Simulation summary

- tetragonal CaYMn2Si2 [P4mm]: DFT (r2SCAN) magnetic moment per atom 0.0 μB/atom